Crystal	Space group	System	Method	Remark	Result	measured
tetragonal Mg2CdZnO4	P4/mmm	-	GGA-PBEsol	-	elastic constant C33 250.7 GPa; elastic constant C44 87.38 GPa; Poisson's ratio (Hill average) 0.286; longitudinal speed of sound in a polycrystal 6.822 km/s; transverse speed of sound in a polycrystal 3.737 km/s; elastic Debye temperature 564.5 K	-
Ge2PBr	-	freestanding sheet, strained -2% along both in-plane axes	MACE-MPA-0 (machine-learned potential)	without LO-TO splitting	highest zone-center phonon frequency 360 cm⁻¹	-
ThAu2	P6/mmm	at 6 GPa	r²SCAN	-	lattice constant a 4.735 Å; lattice constant c 3.345 Å; density 16.00 g/cm³; mean distance to the nearest neighbour 2.891 Å; shortest distance from Au to its first shell of neighbours 2.734 Å; longest distance from Au to its first shell of neighbours 2.734 Å	ThAu2 (AlB2 type, P6/mmm) at ambient pressure: a = 4.74, c = 3.402 Å
ScInO3	C2/m	-	GGA-PBEsol	-	density 5.502 g/cm³; mean distance to the nearest neighbour 2.047 Å; lattice constant a 11.94 Å; lattice constant b 3.208 Å; lattice constant c 6.812 Å; β of the conventional cell 106.0 °	-